Computed values

Calculations on neutral V<sub>In</sub> in InAl<sub>4</sub>P<sub>4</sub>As (space group R3m) (40-atom cell) with r2SCAN+D3(BJ)-ATM (remark: doubtful: the moment doesn't fit the electron count, so bands are partly filled on this k-mesh) yield a net spin moment of the cell of 1.144 μB and a largest spin moment on one atom of 0.441 μB.

Calculations on a neutral H interstitial in BaCoO2 (space group P3121) (36-atom cell) with vdW-DF2 yield a calculated gap between filled and empty levels of 0.000 eV.